DFT results

[HSE06] Ge4 Ni2 Pt1 [R-3m]: elastic constant C33 = 286.9 GPa, elastic constant C44 = 59.64 GPa, Poisson's ratio (Hill average) = 0.334, longitudinal speed of sound in a polycrystal = 4.761 km/s, transverse speed of sound in a polycrystal = 2.378 km/s, elastic Debye temperature = 320.9 K
[EAM (force field)] L12 TaCo3 (remark: without LO-TO splitting): highest zone-center phonon = 285 cm-1
[PET-MAD-S 1.6+D3(BJ) (machine-learned potential)] Cd1 Cl2 F2 Rb2 [I4/mmm]: shear modulus (Hill average) = 15.71 GPa, Young's modulus (Hill average) = 40.49 GPa, elastic constant C11 = 66.52 GPa, elastic constant C12 = 29.15 GPa, elastic constant C13 = 12.83 GPa, elastic constant C33 = 51.54 GPa
[Stillinger-Weber (force field)] Hg3SSe2 [P3m1]: volume = 27.1 Å³/atom